Simulation summary

PET-OMat-S+D3(BJ) (machine-learned potential) predicts that Si incorporated on the P sublattice (next to 1 Ga and 3 In) in Ga1 In1 P1 Sb1 (#156) (on 1 of 8 sublattice sites) has a substitution energy of 1.1 eV. PBEsol gives As incorporated on the Ge sublattice (next to 1 Ge and 3 Si) in Ge2 Si3 (#12) (on 1 of 12 sublattice sites) a substitution energy of 0.5 eV. PET-OMat-S (machine-learned potential) predicts that Sb substituting for S in Pt3S2Se4 (C2/m) (1 in 6) (remark: doubtful: it includes the strain energy of another functional's geometry) has a substitution energy of 0.1 eV. PBEsol+D3(BJ) gives Pb substituting for Ga in GaAlN2 (R3m) (1 in 7) (remark: doubtful: it includes the strain energy of another functional's geometry) a substitution energy of 4.3 eV. r2SCAN gives Bi substituting for Te in Hf2S2SeTe (P3m1) (1 in 4) (remark: doubtful: it includes the strain energy of another functional's geometry) a substitution energy of 1.6 eV. PBE predicts that N substituting for C in Si2CGe (P3m1) (1 in 9) has a substitution energy of 0.1 eV. PBE predicts that As substituting for S in vysotskite (PdS) (P42/m) (1 in 16) (remark: doubtful: it includes the strain energy of another functional's geometry) has a substitution energy of 1.0 eV. r²SCAN+SOC predicts that Ge incorporated on the Si sublattice (3-fold site) in Ru1 Si1 W1 (#157) (on 1 of 9 sublattice sites) (remark: doubtful: it includes the strain energy of another functional's geometry) has a substitution energy of 1.2 eV. PBEsol gives Cl substituting for O (6-fold site) in Sr2NiWO6 (I4/m) (1 in 18) (remark: doubtful) a substitution energy of 3.1 eV. SevenNet-l3i5 (machine-learned potential) gives Si incorporated on the N sublattice (site 3 of 3) in In1 N6 Sc5 (#164) (on 1 of 18 sublattice sites) a substitution energy of 4.9 eV. SevenNet-l3i5 (machine-learned potential) predicts that Sn incorporated on the Cr sublattice in Al1 Cr4 Cu1 S8 (#119) (on 1 of 8 sublattice sites) has a substitution energy of 1.4 eV. r²SCAN+D3(BJ)-ATM gives Ga substituting for Ge in TiGeSi (F222) (1 in 12) (remark: doubtful: it includes the strain energy of another functional's geometry) a substitution energy of 0.1 eV. PBEsol predicts that Cu incorporated on the Zn sublattice in rocksalt ZnO (#225) (on 1 of 16 sublattice sites) has a substitution energy of 2.1 eV. PET-OMat-S (machine-learned potential) predicts that Ta incorporated on the Ti sublattice in Ba2 Nb1 O6 Ti1 (#123) (on 1 of 4 sublattice sites) has a substitution energy of 0.8 eV. LDA gives S incorporated on the N sublattice in wurtzite InN (on 1 of 18 sublattice sites) (remark: doubtful: it includes the strain energy of another functional's geometry) a substitution energy of 0.0 eV. WC predicts that Ga incorporated on the Mg sublattice (next to 1 Se and 3 Te) in Cd1 Mg3 Se1 Te3 (#25) (on 1 of 12 sublattice sites) (remark: doubtful: it includes the strain energy of another functional's geometry) has a substitution energy of 2.0 eV. LDA predicts that Cl incorporated on the S sublattice (next to 3 Zr) in Mo1 S4 Zr1 (#187) (1-in-16 doping, with -1.6% equibiaxial strain parallel to (0001)) (remark: doubtful: it includes the strain energy of another functional's geometry) has a substitution energy of -1.1 eV. r²SCAN+rVV10 gives I substituting for Te (site 2 of 3) in W2SeTe3 (P3m1) (1 in 12) (remark: doubtful: it includes the strain energy of another functional's geometry) a substitution energy of 1.2 eV. revTPSS gives Sb substituting for W in WMoSe4 (P-3m1) (1 in 6) (remark: doubtful: it includes the strain energy of another functional's geometry) a substitution energy of 4.2 eV. WC gives W substituting for Ti in vacancy-ordered double perovskite Rb2TiCl6 (Fm-3m) (1 in 4) (remark: doubtful: it includes the strain energy of another functional's geometry) a substitution energy of 4.0 eV. LDA gives S incorporated on the Se sublattice in As1 Na3 Se3 (#198) (on 1 of 12 sublattice sites) (remark: doubtful: it includes the strain energy of another functional's geometry) a substitution energy of -0.3 eV. SevenNet-0 (machine-learned potential) gives B incorporated on the Ni sublattice (next to 8 Fe and 4 Pt) in Co1 Fe4 Ni2 Pt1 (#123) (on 1 of 8 sublattice sites) a substitution energy of 2.1 eV. rev-vdW-DF2 gives Bi incorporated on the Hf sublattice in Hf1 S4 Sn1 (#164) (on 1 of 4 sublattice sites) a substitution energy of 5.0 eV. LDA gives Bi incorporated on the Ti sublattice in Mo1 S2 Te2 Ti1 (#156) (on 1 of 4 sublattice sites) (remark: doubtful: it includes the strain energy of another functional's geometry) a substitution energy of 3.9 eV.